Calculated properties

BiSbTe3, 2D slab by HSE06@PBE (remark: doubtful) => ionization energy 5.29 eV
ordered HfSe1.5S0.5, 2D slab by HSE06@PBE => ionization energy 6.02 eV
GeSc2Te4, sheet by DFT (PBEsol) => ionization energy 5.30 eV
WSeTe, 2D slab, biaxial in-plane strain ε = +2.4% by HSE06@PBE (remark: doubtful) => ionization energy 5.50 eV
Y2Te2S, 2D slab by DFT (r2SCAN) => ionization energy 6.03 eV
ordered GeS0.5Se0.5, 2D slab by DFT (PBE) => ionization energy 4.30 eV
Zn2PBr, 2D slab by PBE0@PBE (remark: doubtful) => ionization energy 4.95 eV
molybdic anhydride, 2D slab, biaxial in-plane strain ε = +0.8% by hybrid DFT (HSE06) => ionization energy 9.63 eV
zirconium triselenide, 2D slab, biaxial in-plane strain ε = +1.6% by optB86b-vdW => ionization energy 5.56 eV
MoS2, sheet by DFT (PBE) => ionization energy 5.94 eV
GeSSe, 2D slab, uniaxially strained in-plane by +2.4%, normal to a shortest lattice vector, remaining dimensions unchanged by hybrid DFT (HSE06) (remark: doubtful) => ionization energy 6.26 eV
InGaSe2, sheet by DFT (r2SCAN) (remark: doubtful) => ionization energy 6.11 eV
ordered PbS0.5Se0.5, 2D slab, biaxial in-plane strain ε = -0.75% by DFT (PBEsol) (remark: doubtful) => ionization energy 4.32 eV
ScFeCl6, 2D slab, biaxial in-plane strain ε = -1% by hybrid DFT (HSE06) => ionization energy 8.69 eV
gallium monotelluride, 2D slab by revTPSS => ionization energy 5.38 eV
ScTeCl, 2D slab, uniaxial strain ε_xx = -1%, x ∥ shortest lattice vector by DFT (r2SCAN) => ionization energy 7.27 eV